Simulation summary

formula	symmetry	case	theory	remark	result
an O vacancy with added 2 H near the interface of amorphous HfO2 on amorphous In2O3	-	1.0 Å into the amorphous HfO2 from interface 1	r²SCAN	one site in one model; a lower structure may be missing; not checked against measurements	−ΔE for the capture of 2 free H atoms, with q = +2 before and after capture 5.46 eV
metal-ferroelectric-metal stack of (001)-oriented Pca2_1 HfO₂ and Si-terminated MoSi₂(001) at zero bias	-	8 cation planes thick, tetragonal MoSi2 strained to fit the film, abrupt single-domain model, polarization counted from cubic fluorite, at the interface that the polarization points away from	r²SCAN+rVV10	not checked against measurements	areal density of Hf(film)–Si(electrode) contacts 9.6 per nm²; shortest Hf(film)–Si(electrode) distance 2.75 angstrom; average Hf–Si contact length (Hf in the film, Si in the electrode) 3.11 angstrom
amorphous Si2N2O	-	reaction Si-O + NH3 → Si-NH2 + H-O of one molecule with one Si-O bond, at one 1.64 Å bond picked as typical, with the attacked Si bonded to 1 O and 3 N, and the leaving O to 2 Si at an angle of 114° to the bond	transition-state theory on r²SCAN+rVV10	not checked against measurements; a learned potential made the glass; other bonds change too; includes the molecule's move from another atom, where it may react more easily; the attacked bond doesn't fully break; no tunnelling or back reaction	base-10 logarithm of the ZPE-inclusive rate prefactor in s⁻¹ at 25 °C 15.2; decadic logarithm of the rate coefficient in s⁻¹ for a molecule in the site neighbouring the bond at 400 °C -4.2; base-10 logarithm of the ZPE-inclusive rate prefactor in s⁻¹ at 400 °C 14.3; decadic logarithm of the rate coefficient in s⁻¹ for a molecule in the site neighbouring the bond at 900 °C 3.4; base-10 logarithm of the ZPE-inclusive rate prefactor in s⁻¹ at 900 °C 14.0
[Al(C₂H₅NO₂)(OH)(H₂O)₄]²⁺ + C₂H₄NO₂⁻ = [Al(C₂H₄NO₂)₂(H₂O)₂]⁺ + 3 H₂O (aqueous)	-	ligand, in any protonation state: glycinate	PBE0-D3(BJ)/SMD//B3LYP-D4 with 12 explicit outer waters	the same calculation in ωB97M-V/SMD missed its lab check; the method's mean absolute error on like measurements is 2.2 log units	log10 of the stability constant at 25 °C 10.0
monoclinic ZrO2	P21/c	As on Zr's site, charge 0, spin 1/2, about C1 symmetry, nucleus: As with 4 O at 1.78 to 2.15 Å, part of the defect and with the most spin	DD-PBE0 on HSE06 geometries	this charge is never the stable one; the isotropic part lacks core polarization	⁷⁵As isotropic hyperfine coupling constant a_iso 4651 MHz; ⁷⁵As anisotropic hyperfine constant b (A∥ = a + 2b) 92.4 MHz
solid In(iPr-guan)3	-	P1̄ molecular crystal with 2 formula units in the primitive unit cell	r²SCAN+rVV10//rev-vdW-DF2	the same calculation in rev-vdW-DF2 missed its lab check on differences between like compounds; melting and decomposition are ignored	log10 VP (Pa, 25 °C) -9.2; log10 VP (Pa, 150 °C) -1.1; log10 VP (Pa, 200 °C) 0.9; log10 VP (Pa, 250 °C) 2.5; solid–vapour equilibrium temperature at 1 Torr 509 K
InGaZnO₄ (amorphous, quench rate = 270 K/ps)	-	13 O atoms (those within 4 Å of the defect) at interstitial H (charge -1; as H on metal; nearest metals In at 1.8 Å, In at 2.8 Å, Zn at 3.1 Å, Ga at 3.1 Å and Zn at 3.3 Å)	r²SCAN	not checked against measurements; a learned potential made the glass; usually not the lowest form at this charge; without the cell's charged background, about 0.2 eV higher per unit of positive charge	initial-state ⟨EB(defect) − EB(no defect)⟩ for the O 1s level of the same atoms -0.12 eV
AlIr	No. 221	unsupported 1.12-nm-thick nanosheet with (111) faces, made, 13 atomic layers, symmetric Al termination	RPBE on rescaled r²SCAN geometries	-	Fermi-level DOS per atom 0.319 states/(eV atom)
O vacancy with added H near the interface of amorphous Al2O3 on β-Ga2O3(-201)	-	within non-crystalline Al₂O₃, 1.1 Å from interface no. 1	r²SCAN	one site in one model; shallow levels aren't counted; the passivant doesn't stay bonded at the defect; a nearby site is lower; a lower state of another sort isn't counted	stable charge with the Fermi level at the VBM of β-Ga2O3 3 e; stable charge with the Fermi level at the CBM of β-Ga2O3 1 e
amorphous mixed oxide of indium, gallium and zinc in the atomic proportions 1:2:1	-	In atom (bonded to 5 O; 3.03 Å from the defect) at interstitial H (charge -1; as H on metal; nearest metals Zn at 1.7 Å, Ga at 1.9 Å, Zn at 2.6 Å, Ga at 2.9 Å and In at 3.0 Å)	r²SCAN	not checked against measurements; a learned potential made the glass; usually not the lowest form at this charge; includes a lasting rearrangement of the glass; without the cell's charged background, about 0.2 eV higher per unit of positive charge; with the core hole its sign may differ	initial-state In 1s binding energy relative to the average for indium in the defect-free film 0.03 eV; In 1s BE shift (initial state only, same atom, defective minus pristine) 0.09 eV
bare Cu(111)	-	reaction CH3O3S* + H2 → MeSO3H + H* at a full inhibitor layer of methanesulfonic acid (bound by MeSO3H → CH3SO3* + ½ H2; 5.4 per nm²), 1.48 nm² cell	r²SCAN+rVV10	-	dTS(H–O) of the bond formed in the reaction 1.28 angstrom; H-H separation in the transition state, bond broken in the reaction 1.00 angstrom; O-Cu interatomic distance at the TS geometry (min. of 3 bonds broken in the reaction) 2.08 angstrom; longest oxygen–copper distance in the transition state among the 3 such bonds broken in the reaction 3.22 angstrom; lower bound on ν_imag of the transition state 957 cm⁻¹; zero-point energy of the transition state less that of the separated reactants 0.07 eV
amorphous In-Ga-Zn oxide (In:Ga:Zn = 1:1:2)	-	H atom (neighbours Zn at 1.67 Å (which has 4 O), In at 2.19 Å (5 O); nearest O at 2.17 and 2.40 Å) with the most spin in its sphere at interstitial H (charge 0; as H on metal; nearest metals Zn at 1.7 Å, In at 2.2 Å, Zn at 2.4 Å, Zn at 2.6 Å and Zn at 3.2 Å)	HSE06 on r²SCAN geometries	a learned potential made the glass; the structure isn't a minimum in HSE06; this form is never the stable one in HSE06	site-projected s spin magnetisation (PAW sphere) 0.219 electrons
TaN	No. 187	WC-type, (101̄1)[1̄21̄0] shear, other stress components relaxed	r²SCAN	this method missed its lab check	theoretical strength in shear τth (first local maximum of the Cauchy stress) 31.6 GPa; normalized ideal shear strength τ_max/G 0.132
gas-phase dissociative electron attachment e⁻ + AlHEt2 → AlEt2⁻ + H	-	-	r²SCAN-D4//ωB97X-D3(BJ)	not checked against measurements	0 K thermochemical limit for the reaction 2.59 eV
phosphosilicate glass (PSG) with P:Si = 1:8 (Si₃₂P₄O₇₄ model)	-	reaction P-O + H2O → P-OH + H-O of one molecule with one P-O bond, scission of a representative 1.59 Å bond, with 4 O around the attacked phosphorus and 2 P subtending 133° at the leaving oxygen	PBE0-D3(BJ) on r²SCAN+rVV10 geometries	the glass is a bond-switching model	calculated E_LUMO − E_HOMO at Γ for the starting cell without the molecule 7.79 eV; calculated reactant-state energy gap of the cell at the Gamma point (molecule alongside) 7.53 eV; calculated band gap Eg of the simulation cell (Γ point, product) 7.77 eV
Si(OH)₃–NHBH₂ + H2O (aqueous Si–N cleavage, SiBN cluster model)	-	associative reaction in pure water with 3 more waters included explicitly	PBE0-D3(BJ)/SMD//B3LYP-D4	this method missed its lab check; ωB97M-V's Si-N barriers are far below those from measured etch rates	free energy of activation ΔG_act (25 °C, max. rise from reactants or any prior minimum) 104.0 kJ/mol; log10 of the per-bond transition state theory rate in s⁻¹ at 25 °C in pure H2O -5.4
substitutional Ge_(1−x)As_x (Fd-3m, x = 3.12%, [As] = 1.4×10²¹ cm⁻³)	-	periodic dopants in charge state q = 0, undoped lattice parameters from r2SCAN, w/o SOC, CB edge taken as Ec(L)	LAK on r²SCAN geometries	the same calculation in HSE06 missed its lab check; the Fermi level is uncertain; the sampled k-points may miss some valleys	EF − EV 1.186 eV; increase in the optical gap ΔEg,opt 0.432 eV
gaseous Ru(N2)	-	name: (dinitrogen)ruthenium	B2GP-PLYP-D3(BJ)//ωB97X-D3(BJ)	the singlet is spin-contaminated, so the true gap is probably about twice this	Eel(S = 0) − Eel(S = 1) 0.33 eV
cyclo[CCHCHCHCH]* → CHCHCHCCH* on Al-terminated RuAl(100)	-	-	rev-vdW-DF2	-	C–C separation in the transition state of the bond undergoing scission 2.43 angstrom; ν_imag of the transition state (magnitude, slab frozen) 320 cm⁻¹; transition-state net Bader charge of the adsorbate -2.03 e; zero-point energy correction to the forward activation energy -0.11 eV
isolated slab with 6 metal-atom layers built from bulk ferroelectric Pca21 Hf₀.₅Zr₀.₅O₂ in the (001) orientation	-	c-axis polarization, alternating hafnium and zirconium planes, uptake of 1 NH₂⁻ per 26 Å² on the positive face and as many H⁺ on the negative face	r²SCAN+rVV10	not checked against measurements	projection of the mid-slab polar displacement onto its bulk direction, normalized by the bulk magnitude 110 %; in-plane polar displacement of cations relative to anions at the film centre (magnitude) 0.013 angstrom; cation off-centring towards the positive face, measured relative to the anions at the film centre 0.318 angstrom
gaseous Et2S	-	name: diethyl sulfide	B2GP-PLYP-D3(BJ)//ωB97X-D3(BJ)	-	vertical IP 8.39 eV; adiabatic ionization energy (AIE) 8.26 eV
4H-SiC (0001̄) surface with the remaining sites H-covered	-	reaction NH3(g) → NH2* + H* (dissociative adsorption) at two neighbouring top atoms (bare C and bare C), in-plane supercell area 0.98 nm²	r²SCAN+rVV10	-	change in activation energy on including ZPE, with the adsorbed state as the initial state -0.12 eV; zero-point vibrational contribution to the energy of the activated complex, relative to the separated reactants 0.05 eV; change in zero-point energy on adsorption, before reaction 0.17 eV; ZPE correction to the reaction energy, separated reactants → product 0.12 eV
reaction Ru(acac)2(CO)2* → Ru(CH3C(O)CHC(CH2)O)(acac)(CO)2* + H* on Ru(0001) precovered with 7.5 H per nm²	-	1.59 nm² cell, acac: acetylacetonate	harmonic transition-state theory on r²SCAN+rVV10//rev-vdW-DF2	the same calculation in rev-vdW-DF2 missed its lab check on clean surfaces' barriers; any barrier to entering the layer is left out; may be too fast, as any rise to the separated fragments isn't counted	base-10 logarithm of the reaction probability per incident gas molecule at 300 °C, if not blocked by the layer 0.0
rhombohedral LaAlO3	R-3c	As on Al's site, in the growth that favours it most, with chemical potentials relative to the elements of 0 eV for As and -4.77 eV for Al	r²SCAN with HSE06 band edges	not checked against measurements	formation energy E_f of the defect with charge +2 for a Fermi level at the top of the valence band -4.06 eV; formation energy E_f of the defect with charge +1 for a Fermi level at the top of the valence band 0.07 eV; formation energy E_f of the defect with charge 0 for a Fermi level at the top of the valence band 3.42 eV; formation energy with the Fermi level at midgap 1.26 eV